When Cd_{Hf} in monoclinic HfO2 (charge -1, spin 1/2, about C1 symmetry, nucleus: Hf with 7 O at 2.08 to 2.16 Å, 2.08 Å from the atom with the most spin) is calculated with HSE (remark: this charge is never the stable one), the atomic spin population (Voronoi partitioning) is -0.016 electrons, the PAW-sphere s spin population of the atom is -0.001 electrons, the p-orbital spin population in the atom's PAW sphere is -0.001 electrons and the d-projected spin magnetization within the atom's PAW sphere is -0.016 electrons.
When Ag_{Si} in 4H-SiC [No. 186] (4H polytype, charge -1, spin 1, on the hexagonal site of Si, about C3v symmetry, nucleus: Si with 4 C at 1.84 to 1.90 Å, 1.84 Å from the atom with the most spin, mean of 6 alike) is calculated with HSE, the atomic spin population (Voronoi partitioning) is 0.014 electrons, the PAW-sphere s spin population of the atom is -0.002 electrons, the p-orbital spin population in the atom's PAW sphere is -0.004 electrons and the d-projected spin magnetization within the atom's PAW sphere is 0.010 electrons.
We ran HSE on the C_{O}–C_{O} pair in HfZrO4 [No. 7] (polar orthorhombic phase, Hf and Zr in alternate (001) planes, charge +1, spin 1/2, on the O site with 2 Hf and 2 Zr at a mean 2.19 Å and the O site with 2 Hf and 2 Zr at a mean 2.19 Å, about C1 symmetry, nucleus: Hf with 7 O at 2.05 to 2.26 Å, 4.72 Å from the atom with the most spin) (remark: this charge is never the stable one) and found that its atomic spin population (Voronoi partitioning) is 0.004 electrons and its d-projected spin magnetization within the atom's PAW sphere is 0.004 electrons.